Computed values

We ran DFT (r2SCAN) on TlSiF5 (Imm2) and found that its CBM effective mass is 0.76 m_e.
We ran r2SCAN+rVV10 on Na$_2$Ag$_2$PaTe$_4$ (C2/m, no. 12) and found that its CBM effective mass is 2.60 m_e.
When Be4Te3Se (P-4m2) is calculated with DFT (r2SCAN), the CBM effective mass is 0.40 m_e.
We ran r2SCAN+U+rVV10 on NaTlFe$_2$I$_8$ (C2/m, no. 12) and found that its CBM effective mass is 20.00 m_e.
We ran DFT (r2SCAN) on BaSiH$_6$ (R$\bar{3}$m, no. 166) and found that its CBM effective mass is 0.44 m_e.
We ran r2SCAN+U on TlMnGaF$_6$ (P312, no. 149) and found that its CBM effective mass is 0.56 m_e.
When fersmite (CaNb$_2$O$_6$) is calculated with DFT (r2SCAN), the CBM effective mass is 7.90 m_e.
When Li$_2$BaGeS$_4$ (I$\bar{4}$2m, no. 121) is calculated with DFT (r2SCAN), the CBM effective mass is 0.46 m_e.
When Na$_2$LaBiO$_4$ (P2/m, no. 10) is calculated with DFT (r2SCAN), the CBM effective mass is 0.50 m_e.
When GaUI$_6$ (C2/m, no. 12) is calculated with r2SCAN+rVV10, the CBM effective mass is 1.90 m_e.
We ran r2SCAN+rVV10 on ordered ZrI$_{0.5}$Br$_{2.5}$ (Amm2, no. 38) and found that its CBM effective mass is 1.60 m_e.
When Sr$_2$NBr (R$\bar{3}$m, no. 166) is calculated with DFT (r2SCAN), the CBM effective mass is 0.55 m_e.